formula	symmetry	case	theory	λep
orthorhombic Y₂NiGaGe₅	Amm2	-	linear response in PBEsol	0.50
trigonal YHf₂N₃	P3̄m1	-	linear response in r2SCAN	0.59
YThAs2	I41/amd	-	linear response in r2SCAN	0.24
orthorhombic TbNiGa₄	Cmcm	-	linear response in r2SCAN	0.46
orthorhombic PtGe₂	Pnnm	-	linear response in r2SCAN	0.45
hexagonal LuPtSn	P6̄2m	-	linear response in r2SCAN	0.25
hexagonal Nb₄GaC₃	P6₃/mmc	-	linear response in r2SCAN	0.41
monoclinic Sc₃Se₂S₂	C2/m	-	linear response in r2SCAN	0.24
hexagonal Nb₂SiC	P6₃/mmc	-	linear response in r2SCAN	0.37
orthorhombic Sr₂ZnGeSi₂	Pmm2	spin-orbit: if heavy	linear response in r2SCAN	0.55
hexagonal MgZr₃C₂	P6₃/mmc	-	linear response in r2SCAN	0.21
monoclinic Ho₅S₇	C2/m	-	linear response in r2SCAN	0.26